formula, symmetry, method, result
Al₄Zn₃PdLa₂, "P4̄m2, tetragonal", r2SCAN, worst-axis ρ0λ 19.7 ×10⁻¹⁶ Ω m²
Zn₅Au₂Ba₅, "C2/m, monoclinic", r2SCAN, worst-axis ρ0λ 34.8 ×10⁻¹⁶ Ω m²
HfFe₂Ba₃O₉, "P3̄m1, trigonal", r²SCAN+U, worst-axis ρ0λ 109 ×10⁻¹⁶ Ω m²; current spin polarization 100 %
Au₆PtSc₂, "C2/m, monoclinic", r2SCAN, worst-axis ρ0λ 19.2 ×10⁻¹⁶ Ω m²
RuO₃, "P6₃22, hexagonal", r2SCAN, worst-axis ρ0λ 34.8 ×10⁻¹⁶ Ω m²
CoLu₃, "Pnma, orthorhombic", r2SCAN, worst-axis ρ0λ 47.2 ×10⁻¹⁶ Ω m²
Mn2Au3Zn, Cmmm, r2SCAN, worst-axis ρ0λ 13.7 ×10⁻¹⁶ Ω m²; current spin polarization 12 %
Zn₅WHf₆, "Cmmm, orthorhombic", r2SCAN, worst-axis ρ0λ 30.0 ×10⁻¹⁶ Ω m²
Al₆AuLa₂Si₄, "R3̄m, rhombohedral", r2SCAN, worst-axis ρ0λ 115 ×10⁻¹⁶ Ω m²
AuCuPdMn, "I4̄m2, tetragonal", r2SCAN, worst-axis ρ0λ 21.7 ×10⁻¹⁶ Ω m²
Bi₆Y₅Sr, "C2/m, monoclinic", r²SCAN+rVV10, worst-axis ρ0λ 46.3 ×10⁻¹⁶ Ω m²
Be₃Au₄, "I4/mmm, tetragonal", r2SCAN, worst-axis ρ0λ 24.4 ×10⁻¹⁶ Ω m²
AgNiSr₂, "Amm2, orthorhombic", r2SCAN, worst-axis ρ0λ 37.0 ×10⁻¹⁶ Ω m²
monoclinic Cr₅Te₈, "C2/m, monoclinic", r²SCAN+rVV10, worst-axis ρ0λ 48.0 ×10⁻¹⁶ Ω m²; current spin polarization 31 %
La₅Ge₂Sb, "I4/mcm, tetragonal", r2SCAN, worst-axis ρ0λ 52.8 ×10⁻¹⁶ Ω m²; current spin polarization 25 %
Ca3PdGe3, Cmcm, r2SCAN, worst-axis ρ0λ 138 ×10⁻¹⁶ Ω m²
FeTi₆S₂, "P6̄2m, hexagonal", r2SCAN, worst-axis ρ0λ 35.1 ×10⁻¹⁶ Ω m²; current spin polarization 15 %
In₅Rh₃Mg₂, "C2/c, monoclinic", r2SCAN, worst-axis ρ0λ 43.9 ×10⁻¹⁶ Ω m²
RhNb₂Si₂, "P4/mbm, tetragonal", r2SCAN, worst-axis ρ0λ 19.9 ×10⁻¹⁶ Ω m²
Co₆TbGe₆, "P6/mmm, hexagonal", r2SCAN, worst-axis ρ0λ 55.5 ×10⁻¹⁶ Ω m²
SnIrRhLaP, "P4/nmm, tetragonal", r2SCAN, worst-axis ρ0λ 33.0 ×10⁻¹⁶ Ω m²
AgPdBa₃, "Cmcm, orthorhombic", r2SCAN, worst-axis ρ0λ 62.2 ×10⁻¹⁶ Ω m²
Sn₂NbTi₃N₂, "P3m1, trigonal", r2SCAN, worst-axis ρ0λ 29.7 ×10⁻¹⁶ Ω m²
Al₅Ru₆As, "Immm, orthorhombic", r2SCAN, worst-axis ρ0λ 11.3 ×10⁻¹⁶ Ω m²